| Crystal | Space group | Functional | Result |
|---|---|---|---|
| cubic Zn4TeSe3 | P-43m | r2SCAN+rVV10 | specific heat (300 K) 0.305 J g⁻¹ K⁻¹ |
| trechmannite (AgAsS2) | - | r²SCAN | lattice dilation term of the bandgap temperature coefficient at 300 K 0.14 meV/K; lattice expansion contribution to the zero-point renormalization of the band gap 17 meV; band gap shift at 300 K due to zero-point and thermal lattice expansion 51 meV |